Simulation summary

Formula, Case, Functional, Remark, Result
H interstitial in an amorphous In-Ga mixed oxide (In:Ga = 1:1 by moles of metal), "180-atom supercell, sample 6", HSE06 (relaxed in HSE06) + transition-state theory with r2SCAN prefactors, "a learned potential made the glass; the activation energy is too high, to judge by measurements", "log10 of the defect's diffusivity in cm²/s (charge +1, at 100 °C) -20.4; log10 of the defect's diffusivity in cm²/s (charge +1, at 200 °C) -16.3; log10 of the defect's diffusivity in cm²/s (charge +1, at 300 °C) -13.6; log10 of the defect's diffusivity in cm²/s (charge +1, at 400 °C) -11.7"
*BHN(C(CH3)(NCH(CH3)2))(CH(CH3)2) → *iPr-amd + *BH step on cobalt (0001), "iPr-amd: N,N'-diisopropylacetamidinate", r2SCAN+rVV10//rev-vdW-DF2, the same calculation in rev-vdW-DF2 missed its lab check; its magnetic state may differ from rev-vdW-DF2's, activation barrier from the adsorbed reactant 1.14 eV